crystal  space group  method  result
HfZr4Zn3  P4/mmm, tetragonal  r²SCAN  ρλ product along the least favorable axis 69.1 ×10⁻¹⁶ Ω m²
ZrNi4Cu  F-43m, cubic  r²SCAN  Zr 4d PDOS at EF (states/eV/Zr atom) 0.25; Ni 3d PDOS at EF (states/eV/Ni atom) 0.71; Cu 3d PDOS at EF (states/eV/Cu atom) 0.054
SbCl3F2  I-4, tetragonal  r2SCAN+rVV10  in-plane electron effective mass m*ab 0.98 m0; electron effective mass along the c axis 0.53 m0
V12PtSi3  Pmmm, orthorhombic  r²SCAN  volume-normalized absorption cross section of a small nanosphere in water (400–700 nm) 11 μm²/μm³; volume-normalized absorption cross section of a small nanosphere in water (700–1350 nm) 3.1 μm²/μm³